Calculated properties

(11-20)-oriented Si2CGe surface [No. 156], 3.5-Å-thick slab by PBE => ionization energy 4.48 eV
HfTaSe2Te2 [No. 6], 2D sheet, layer count 1 by PBE+D3(BJ) => cleavage energy 0.56 J/m²
(11-20)-oriented GaAlAsBi surface [No. 160], 6.3-Å-thick slab by PBE+D4 => density of states within about 0.2 eV of the Fermi level 0.182 states/eV per atom
Sn3Se5S [No. 146], 2D sheet, layer count 1 by PBE+D3(BJ) => mean distance to the nearest neighbour 2.666 Å, height between the outermost atoms 3.214 Å, lattice constant a 6.566 Å
(10-10)-oriented 4H-silicon carbide surface, 5.3-Å-thick slab passivated with hydrogen by PET-OMat-S (machine-learned potential) => surface energy relative to the bulk and H2 molecules -0.171 J/m²
Al3P2As [P3m1], (11-20) surface, 9.8 Å film by HSE06@PBE => electron affinity 4.45 eV
Sn2BiSb3Te8 [Pm] by PBE0@PBE (remark: doubtful: the step to a band edge, which was taken from another method's bands, may not hold here) => computed band gap 1.01 eV
MnBi [P63/mmc], (11-20) surface, 4.2 Å film by LDA (remark: doubtful: it includes the strain energy of another functional's geometry) => surface energy 0.85 J/m²